{"compound": "CaNi2Si2", "space_group": "I4/mmm", "system": "(100) surface, 8.0 Å film", "method": "PET-OMat-S (machine-learned potential)", "specific surface energy [J/m²]": 1.3}
{"compound": "(110) ordered Sn0.5Si0.5O2 surface", "space_group": "No. 20", "system": "slab thickness = 15.3 Å", "method": "GGA-PBE", "remark": "doubtful: it includes the strain energy of another functional's geometry", "specific surface energy [J/m²]": 0.6}
{"compound": "TiPdGe", "space_group": "P-62m", "system": "(10-10) surface, 3.8 Å film", "method": "PET-MAD-S 1.6 (machine-learned potential)", "specific surface energy [J/m²]": 1.8}
{"compound": "(001) TaNb2Al9 surface", "space_group": "No. 71", "system": "slab thickness = 11.5 Å", "method": "r²SCAN", "specific surface energy [J/m²]": 2.1}
{"compound": "(001) FeB-type YPt surface", "system": "slab thickness = 11.0 Å", "method": "PET-OMat-S (machine-learned potential)", "specific surface energy [J/m²]": 1.2}
{"compound": "(11-20) ordered Sn0.5Ge0.5Te surface", "space_group": "No. 160", "system": "slab thickness = 6.4 Å", "method": "GGA-PBE", "remark": "doubtful: it includes the strain energy of another functional's geometry", "specific surface energy [J/m²]": 0.3}
{"compound": "(11-20) alpha-LiAlO2 surface", "space_group": "No. 166", "system": "slab thickness = 7.0 Å", "method": "GGA-PBE", "remark": "doubtful: it includes the strain energy of another functional's geometry", "specific surface energy [J/m²]": 2.1}
{"compound": "TiNbCN", "space_group": "P4/mmm", "system": "(110) surface, 6.6 Å film", "method": "WC", "remark": "doubtful: it includes the strain energy of another functional's geometry", "specific surface energy [J/m²]": 1.7}
{"compound": "(110) FeNiZnSn surface", "space_group": "No. 99", "system": "slab thickness = 6.4 Å", "method": "MACE-MPA-0 (machine-learned potential)", "specific surface energy [J/m²]": 0.7}
{"compound": "Co2HfSi2", "space_group": "I4/mmm", "system": "(100) surface, 7.5 Å film", "method": "PET-MAD-S 1.6 (machine-learned potential)", "specific surface energy [J/m²]": 2.9}
{"compound": "(100) Cu2ZnPbS4 surface", "space_group": "No. 82", "system": "slab thickness = 5.5 Å", "method": "revPBE+D3(BJ)", "remark": "doubtful: it includes the strain energy of another functional's geometry", "specific surface energy [J/m²]": 0.8}
{"compound": "Hg2SeTe", "space_group": "P3m1", "system": "(11-20) surface, 8.9 Å film", "method": "PET-OMat-S (machine-learned potential)", "specific surface energy [J/m²]": 0.1}
{"compound": "(100) Cd2ZnS2Se surface", "space_group": "No. 44", "system": "slab thickness = 4.1 Å", "method": "PBE+D3(BJ)", "remark": "doubtful: it includes the strain energy of another functional's geometry", "specific surface energy [J/m²]": 0.5}
{"compound": "(110) Na2CdPb surface", "space_group": "No. 216", "system": "slab thickness = 10.6 Å", "method": "GGA-PBE", "specific surface energy [J/m²]": 0.3}
{"compound": "(111) Cu3Au-type HfRh3 surface", "system": "slab thickness = 6.7 Å", "method": "PET-OMat-S (machine-learned potential)", "specific surface energy [J/m²]": 2.0}
{"compound": "(001) Ruddlesden-Popper Sr2TiO4 surface", "space_group": "No. 139", "system": "slab thickness = 6.3 Å", "method": "GGA-PBEsol", "specific surface energy [J/m²]": 0.7}
{"compound": "ScTaO4", "space_group": "I-4m2", "system": "(100) surface, 5.9 Å film", "method": "SevenNet-l3i5+D3(BJ) (machine-learned potential)", "specific surface energy [J/m²]": 1.2}
{"compound": "Zn2SSe", "space_group": "R3m", "system": "(11-20) surface, 7.9 Å film", "method": "WC", "remark": "doubtful: it includes the strain energy of another functional's geometry", "specific surface energy [J/m²]": 0.5}
{"compound": "(010) Fe3CoPdNi surface", "space_group": "No. 38", "system": "slab thickness = 7.3 Å", "method": "AM05", "remark": "doubtful: it includes the strain energy of another functional's geometry", "specific surface energy [J/m²]": 2.7}
{"compound": "rock-salt ZnO", "space_group": "Fm-3m", "system": "(001) surface, 13.0 Å film", "method": "PBE+D3", "remark": "doubtful: it includes the strain energy of another functional's geometry", "specific surface energy [J/m²]": 1.0}
{"compound": "MnZnOS", "space_group": "P3m1", "system": "(11-20) surface, 3.6 Å film", "method": "PET-OMat-S (machine-learned potential)", "specific surface energy [J/m²]": 0.4}
{"compound": "(0001) ScHf3 surface", "space_group": "No. 194", "system": "slab thickness = 10.1 Å", "method": "MACE-MPA-0 (machine-learned potential)", "specific surface energy [J/m²]": 1.5}
{"compound": "Ti2GeSi3", "space_group": "P2/c", "system": "(001) surface, 6.4 Å film", "method": "r²SCAN", "remark": "doubtful: it includes the strain energy of another functional's geometry", "specific surface energy [J/m²]": 1.9}
{"compound": "CsNC", "space_group": "Amm2", "system": "(010) surface, 14.4 Å film", "method": "GGA-PBEsol", "specific surface energy [J/m²]": 0.1}
{"compound": "(001) Pb surface", "space_group": "No. 225", "system": "slab thickness = 9.8 Å", "method": "GGA-PBEsol", "specific surface energy [J/m²]": 0.4, "experiment": "Pb (fcc, Fm-3m): mean surface energy = 0.56 J/m²"}
{"compound": "NdB6", "space_group": "Pm-3m", "system": "(110) surface, 5.8 Å film", "method": "r²SCAN", "remark": "doubtful: it includes the strain energy of another functional's geometry", "specific surface energy [J/m²]": 3.0}
{"compound": "(11-20) TaVC surface", "space_group": "No. 156", "system": "slab thickness = 6.0 Å", "method": "GGA-PBEsol", "specific surface energy [J/m²]": 3.7}
{"compound": "Mg2AgSn2", "space_group": "I41/amd", "system": "(001) surface, 15.7 Å film", "method": "PET-OMat-S (machine-learned potential)", "specific surface energy [J/m²]": 0.5}
{"compound": "NiSb2", "space_group": "Pnnm", "system": "(010) surface, 12.5 Å film", "method": "DFT-LDA", "remark": "doubtful: it includes the strain energy of another functional's geometry", "specific surface energy [J/m²]": 1.0}
{"compound": "(10-10) HfZr2N3 surface", "space_group": "No. 164", "system": "slab thickness = 5.5 Å", "method": "PET-OMat-S (machine-learned potential)", "specific surface energy [J/m²]": 2.3}
{"compound": "(010) ordered In0.6Al0.4P0.2As0.8 surface", "space_group": "No. 8", "system": "slab thickness = 6.3 Å", "method": "PET-OMat-S (machine-learned potential)", "specific surface energy [J/m²]": 0.6}
{"compound": "Ga3PAs2", "space_group": "Imm2", "system": "(100) surface, 3.9 Å film", "method": "GGA-PBEsol", "specific surface energy [J/m²]": 0.6}